With r2SCAN+rVV10, we obtain for RuCd3Sn (R-3m) a ΔH_f of -0.02 eV atom⁻¹.
With r2SCAN meta-GGA, we obtain for CsLiMgH4 (I4/mmm) a ΔH_f of -0.29 eV atom⁻¹.
Calculations on CrTa18Nb4WS16 (Pm) with r2SCAN+rVV10 yield a ΔH_f of -0.85 eV atom⁻¹.
With r2SCAN meta-GGA, we obtain for Ca3IrO6 (R-3) a ΔH_f of -2.36 eV atom⁻¹.
Calculations on La2MgTe4 (I212121) (spin-restricted) with r2SCAN+rVV10 yield a ΔH_f of -1.57 eV atom⁻¹.
With r2SCAN meta-GGA, we obtain for Ba2CrRuO6 (R-3m) a ΔH_f of -2.41 eV atom⁻¹.
Calculations on Mn2Co4Ga (R-3m) with r2SCAN meta-GGA yield a ΔH_f of -0.17 eV atom⁻¹.
Calculations on Mn5PtAs2 (P21/c) with r2SCAN+rVV10 yield a ΔH_f of -0.34 eV atom⁻¹.
Calculations on NiSnTe3 (Pnma) with r2SCAN+rVV10 yield a ΔH_f of -0.14 eV atom⁻¹.
Calculations on NbSiO4 (I4/mcm) with r2SCAN meta-GGA yield a ΔH_f of -2.59 eV atom⁻¹.
Calculations on Au2Ga3Al (C2221) with r2SCAN meta-GGA yield a ΔH_f of -0.24 eV atom⁻¹.
Calculations on LaIn3O6 (P-3m1) with r2SCAN meta-GGA yield a ΔH_f of -2.15 eV atom⁻¹.